AuAgAl6 (No. 123) / DFT (PBEsol) (remark: doubtful: it includes the strain energy of another functional's geometry) / energy relative to the composition-weighted average of Al3Ag and Al3Au in their Pm-3m forms: 1.312 meV atom⁻¹
Al12Ag3Au (Im-3m) / MACE-MPA-0 (machine-learned potential) (remark: doubtful: the cell and its end members may not have kept one structure) / energy relative to the composition-weighted average of Al3Ag and Al3Au in their Pm-3m forms: 2.348 meV atom⁻¹